r²SCAN+rVV10 run on USc₃K₃S₈ (#166) finished: electron effective mass for density of states calculations = 8.3 m_0, effective density of states at the conduction band edge at 300 K = 6e+20 cm^-3, ΔE to next CB (same spin) = 0.19 eV, hole effective mass mh* = 17 m_0, valence band DOS mass = 11 m_0, 300 K effective density of valence-band states NV = 9e+20 cm^-3